{"compound": "Ge–Si bond cleavage in Ge(OH)F₂-SiH₃ (a cluster model of SiGe) by HF in aqueous solution", "system": "with 3 extra explicit water molecules and 1 M etchant, via an associative route", "method": "r2SCAN-D4/SMD//B3LYP-D4", "remark": "this method missed its lab check; in ωB97M-V/SMD it lies below a neighboring minimum, so is no barrier from that side", "Gibbs free energy of the first transition state (Ge-F bond formation and H transfer) relative to the separated reactants at 25 °C [kJ mol⁻¹]": 15.7}